crystal, symmetry, system, method, remark, surface energy [J m⁻²]
MoW2Ge2Si4(100), #42, 6.9-Å-thick slab, DFT-PBEsol, -, 2.27
CrB-type CaSi(001), -, 5.8-Å-thick slab, DFT-PBE, -, 0.90
PbSiGe2(11-20), #156, 4.1-Å-thick slab, PET-OMat-S (machine-learned potential), -, 0.50
CdBa2As2(100), #36, 6.8-Å-thick slab, PET-OMat-S+D3(BJ) (machine-learned potential), -, 0.87
TaAlO4(001), #12, 18.5-Å-thick slab, DFT-PBEsol, -, 0.90
NiFeB2(010), #26, 11.7-Å-thick slab, DFT-PBE, doubtful: it includes the strain energy of another functional's geometry, 2.75
LaBiS3, P3m1, "(11-20) surface, 6.9 Å film", DFT-PBE, -, 0.23
HfSiO4(010), #65, 6.5-Å-thick slab, DFT-r2SCAN, -, 1.15